Calculations on Ti4CoNi7 (space group No. 10) with PBEsol+SOC (remark: doubtful: it includes the strain energy of another functional's geometry) yield an energy of mixing from TiCo2 and TiNi2 in the Fd-3m structure of -0.569 meV/atom.
With DFT (PBEsol), we obtain for Ti4Co7Ni (space group No. 10) (remark: doubtful: the cell and its end members may not have kept one structure) an energy of mixing from TiCo2 and TiNi2 in the Fd-3m structure of 4.646 meV/atom.
With vdW-DF-cx, we obtain for TiCoNi (space group No. 74) (remark: doubtful: it includes the strain energy of another functional's geometry) an energy of mixing from TiCo2 and TiNi2 in the Fd-3m structure of 26.74 meV/atom.